First-principles data

## gaseous SiClBr2I, name: dibromochloroiodosilane
binary-encounter-Bethe (BEB) theory on Hartree-Fock orbitals with an ωB97M-V threshold results
remark: this method missed its lab check
peak total electron-impact ionisation cross-section: 18.1 Å²

## gaseous ZnMe(OEt), name: ethoxo(methyl)zinc
binary-encounter-Bethe (BEB) theory on Hartree-Fock orbitals with an ωB97M-V threshold results
remark: this method missed its lab check
peak total electron-impact ionisation cross-section: 12.6 Å²

## gaseous Sn(OH)(dmap), name: (1-dimethylamino-2-propoxo)(hydroxo)tin
binary-encounter-Bethe (BEB) theory on Hartree-Fock orbitals with an ωB97M-V threshold results
remark: this method missed its lab check
peak total electron-impact ionisation cross-section: 21.6 Å²

## gaseous Sb(SH)3, name: tris(sulfanyl)antimony
binary-encounter-Bethe (BEB) theory on Hartree-Fock orbitals with an ωB97M-V threshold results
remark: this method missed its lab check
peak total electron-impact ionisation cross-section: 16.2 Å²

## gaseous V(OH)3, name: trihydroxovanadium
binary-encounter-Bethe (BEB) theory on G0W0 levels//ωB97X-D3(BJ) results
remark: not checked against measurements
peak total electron-impact ionisation cross-section: 10.3 Å²
electron energy at which the ionization cross section peaks: 92 eV

## gaseous Zn(OSiMe3), name: (trimethylsiloxo)zinc
binary-encounter-Bethe (BEB) theory on Hartree-Fock orbitals with an ωB97M-V threshold results
remark: this method missed its lab check
peak total electron-impact ionisation cross-section: 16.0 Å²

## gaseous PbS, name: lead monosulfide
binary-encounter-Bethe (BEB) theory on Hartree-Fock orbitals with an ωB97M-V threshold results
remark: this method missed its lab check; too low, as an outer core shell is left out
peak total electron-impact ionisation cross-section: 9.34 Å²

## gaseous GeMe3(O2CH), name: (formato)trimethylgermane
binary-encounter-Bethe (BEB) theory on Hartree-Fock orbitals with an ωB97M-V threshold results
remark: this method missed its lab check
peak total electron-impact ionisation cross-section: 16.0 Å²

## gaseous SiEt3, name: triethylsilicon
binary-encounter-Bethe (BEB) theory on G0W0 levels//ωB97X-D3(BJ) results
remark: this method missed its lab check
peak total electron-impact ionisation cross-section: 22.4 Å²

## gaseous Zn(NEt2)2, name: bis(diethylamido)zinc
binary-encounter-Bethe (BEB) theory on Hartree-Fock orbitals with an ωB97M-V threshold results
remark: this method missed its lab check
peak total electron-impact ionisation cross-section: 28.8 Å²

## gaseous YCp2(SH), name: bis(cyclopentadienyl)(sulfanyl)yttrium
binary-encounter-Bethe (BEB) theory on Hartree-Fock orbitals with an ωB97M-V threshold results
remark: not checked against measurements
peak total electron-impact ionisation cross-section: 29.5 Å²
electron energy at which the ionization cross section peaks: 70 eV

## gaseous InMe2(GeH3), name: (germyl)dimethylindium
binary-encounter-Bethe (BEB) theory on G0W0 levels//ωB97X-D3(BJ) results
remark: this method missed its lab check
peak total electron-impact ionisation cross-section: 16.3 Å²

## gaseous Al(O)H, name: hydridooxoaluminium
binary-encounter-Bethe (BEB) theory on Hartree-Fock orbitals with an ωB97M-V threshold results
remark: this method missed its lab check
peak total electron-impact ionisation cross-section: 5.50 Å²

## gaseous Se(CF3)2, name: bis(trifluoromethyl)selenium
binary-encounter-Bethe (BEB) theory on Hartree-Fock orbitals with an ωB97M-V threshold results
remark: this method missed its lab check
peak total electron-impact ionisation cross-section: 11.2 Å²

## gaseous BiMe, name: methylbismuth
binary-encounter-Bethe (BEB) theory on G0W0 levels//ωB97X-D3(BJ) results
remark: this method missed its lab check
peak total electron-impact ionisation cross-section: 8.90 Å²

## gaseous Al(NMe3), name: (trimethylamine)aluminium
binary-encounter-Bethe (BEB) theory on G0W0 levels//ωB97X-D3(BJ) results
remark: this method missed its lab check
peak total electron-impact ionisation cross-section: 16.6 Å²

## gaseous FeCpH(CO), name: carbonyl(cyclopentadienyl)hydridoiron
binary-encounter-Bethe (BEB) theory on G0W0 levels//ωB97X-D3(BJ) results
remark: not checked against measurements
peak total electron-impact ionisation cross-section: 19.0 Å²
electron energy at which the ionization cross section peaks: 82 eV

## gaseous InHEt, name: ethylhydridoindium
binary-encounter-Bethe (BEB) theory on Hartree-Fock orbitals with an ωB97M-V threshold results
remark: this method missed its lab check
peak total electron-impact ionisation cross-section: 10.6 Å²

## gaseous PH2(SMe), name: (methanethiolato)phosphine
binary-encounter-Bethe (BEB) theory on G0W0 levels//ωB97X-D3(BJ) results
remark: this method missed its lab check
peak total electron-impact ionisation cross-section: 11.8 Å²

## gaseous SnCl(OH), name: chloro(hydroxo)tin
binary-encounter-Bethe (BEB) theory on G0W0 levels//ωB97X-D3(BJ) results
remark: this method missed its lab check
peak total electron-impact ionisation cross-section: 9.51 Å²

## gaseous MgPhCl, name: chloro(phenyl)magnesium
binary-encounter-Bethe (BEB) theory on Hartree-Fock orbitals with an ωB97M-V threshold results
remark: this method missed its lab check
peak total electron-impact ionisation cross-section: 18.4 Å²

## gaseous SbO(OH), name: hydroxooxoantimony
binary-encounter-Bethe (BEB) theory on Hartree-Fock orbitals with an ωB97M-V threshold results
remark: this method missed its lab check
peak total electron-impact ionisation cross-section: 7.13 Å²

## gaseous TaOCl2, name: dichlorooxotantalum
binary-encounter-Bethe (BEB) theory on G0W0 levels//ωB97X-D3(BJ) results
remark: not checked against measurements
peak total electron-impact ionisation cross-section: 12.5 Å²
electron energy at which the ionization cross section peaks: 74 eV

## gaseous Ta(NtBu)(OH)2, name: (tert-butylimido)dihydroxotantalum
binary-encounter-Bethe (BEB) theory on G0W0 levels//ωB97X-D3(BJ) results
remark: not checked against measurements
peak total electron-impact ionisation cross-section: 23.7 Å²
electron energy at which the ionization cross section peaks: 74 eV